perovskite CaTiO3 with 2 Gd for Ca and 1 Ca vacancy in 8 formula units, lowest arrangement found, stress-free, space group Pm
functional: HSE06 on r2SCAN+rVV10 geometries
remark: not checked against measurements; 4f levels left out
calculated energy band gap: 4.09 eV

bilayer of GaSe-type Ga2SSe (S-Ga-Ga-Se from the bottom) on GaSe in AbbA BaaB stacking, stacking listed bottom to top, anions in uppercase, layers strained to a common in-plane lattice constant
functional: HSE06 on r2SCAN+rVV10 geometries
remark: not checked against measurements
calculated energy band gap: 2.51 eV

Ca-Si co-doped wurtzite AlN with 16.7% Ca and 16.7% Si on the cation sites, (0001) film, biaxial strain ε = +2%, one Al₃₂Ca₈Si₈N₄₈ quasirandom cell, lowest-lying unconstrained +P to −P path found, 48 f.u.
functional: HSE06 on r2SCAN+rVV10 geometries
calculated energy band gap (at the transition state): 3.66 eV

a bilayer of PtSSe (Se-Pt-S from the bottom) on ZrS2 in AbC BcA stacking, sites lettered from the bottom, anions in capitals, strained to a common lattice
functional: r2SCAN+rVV10
remark: not checked against measurements
calculated energy band gap: 0.66 eV

perovskite SrHfO3 with 2 Na for Sr and 1 O vacancy in 8 formula units, lowest arrangement found, stress-free, space group Pm
functional: r2SCAN+rVV10
remark: not checked against measurements
calculated energy band gap: 3.16 eV

Ruddlesden-Popper Sr₄Ti₃O₁₀ with 1 Sr replaced by Ca per 2 formula units, fully relaxed, space group P1
functional: DD-PBE0 on r2SCAN+rVV10 geometries
remark: not checked against measurements
calculated energy band gap: 3.49 eV

polar orthorhombic (Pca21) Hf0.5Zr0.5O2 with Er on 6.25% of the cation sites and compensating vacancies on 1.56% of the O sites, clamped to the polar phase's (001) plane at +2% biaxial strain, in its own lowest orientation, one quasi-random Hf15Zr15Er2O63 cell
functional: PBEsol
remark: not checked against measurements; 4f levels left out
calculated energy band gap (counting any defect levels): 3.44 eV

polar orthorhombic (Pca21) Hf₀.₂₅Zr₀.₇₅O₂ with Ti on 6.25% of the cation sites, unstressed, one Zr₂₃Hf₇Ti₂O₆₄ SQS, uniform polarization inversion, SA-type oxygen displacement across the cation planes, Pbcm structure on the path
functional: HSE06 on r2SCAN+rVV10 geometries
calculated energy band gap (at the transition state): 4.76 eV

w-ZnO:Ca with Ca at 25% of cation sites, (0001) film with εxx = εyy = -2% in the film plane, one Zn₃₆Ca₁₂O₄₈ SQS supercell, all dipoles reversed together via the layered hexagonal structure
functional: HSE06 on r2SCAN+rVV10 geometries
calculated energy band gap (at the transition state): 3.10 eV

AbC BaC-stacked antiparallel heterobilayer of MgCl₂ on ZrS₂, stacking listed bottom to top, anions in uppercase, layers strained to a common in-plane lattice constant
functional: HSE06 on r2SCAN+rVV10 geometries
remark: not checked against measurements
calculated energy band gap: 1.94 eV

In-doped polar orthorhombic HfO₂ (Pca2₁) with In on 6.25% of cation sites and charge-compensating vacancies on 1.56% of O sites, (001) film, 0% biaxial strain, Hf₃₀In₂O₆₃ SQS cell, homogeneous polarization switching with polar and spacer layers interchanged
functional: HSE06 on r2SCAN+rVV10 geometries
calculated energy band gap (at the transition state): 5.24 eV

polar orthorhombic (Pca21) Hf₀.₇₅Zr₀.₂₅O₂ with Ge on 3.12% of the cation sites, σ = 0, one Hf₂₃Zr₈GeO₆₄ SQS supercell, coherent polarization reversal with polar/spacer layer exchange
functional: HSE06 on r2SCAN+rVV10 geometries
remark: another path to the same state is lower
calculated energy band gap (at the transition state): 5.97 eV